Simulation summary

Calculations on a single interstitial La atom in a-Ru₄₆W₂₈N₂₆ (relaxed from the largest voids, mean over sites) with PBEsol on r2SCAN geometries (remark: the same calculation in r2SCAN missed its lab check; a learned potential made the glass; an estimate, as the glass settled further at some sites; a lower path may be missing; single hops understate the barrier to diffusion) yield a solution energy at the transition state of the lowest-barrier hop (bulk La reference) of 1.29 eV.

Calculations on a single interstitial Ta atom in a-Ta₄N₅ (relaxed from the largest voids, mean over sites) with r²SCAN (remark: this method missed its lab check; a learned potential made the glass; the glass settled further at some sites; an estimate, as the glass settled further at some sites; single hops understate the barrier to diffusion) yield a solution energy at the transition state of the lowest-barrier hop (bulk Ta reference) of 1.76 eV.

With r²SCAN, we obtain for a single interstitial Sn atom in a-Ni₆₀Nb₄₀ (relaxed from the largest voids, mean over sites) (remark: not checked against measurements; a learned potential made the glass; other atoms move most in some hops) a solution energy at the transition state of the lowest-barrier hop (bulk Sn reference) of 1.93 eV.

With PBEsol on r2SCAN geometries, we obtain for an extra Al atom in amorphous Ta40W35Si25 (relaxed from the largest voids, mean over sites) (remark: the same calculation in r2SCAN missed its lab check; a learned potential made the glass; some hops end in hardly any well; other atoms move most in some hops; some hops don't start from their lowest state; an estimate, as the glass settled further at some sites; the glass settled further at some sites; single hops understate the barrier to diffusion) a solution energy at the transition state of the lowest-barrier hop (bulk Al reference) of 1.82 eV.

With PBEsol on r2SCAN geometries, we obtain for a single interstitial Nb atom in a-Ru₄₆W₂₈N₂₆ (relaxed from the largest voids, mean over sites) (remark: the same calculation in r2SCAN missed its lab check; a learned potential made the glass; the glass settled further at some sites; an estimate, as the glass settled further at some sites; single hops understate the barrier to diffusion) a solution energy at the transition state of the lowest-barrier hop (bulk Nb reference) of 0.32 eV.

Calculations on an extra Y atom in amorphous Cu50Zr50 (relaxed from the largest voids, mean over sites) with RPBE on r2SCAN geometries (remark: not checked against measurements; a learned potential made the glass; some hops end in hardly any well) yield a solution energy at the transition state of the lowest-barrier hop (bulk Y reference) of 2.27 eV.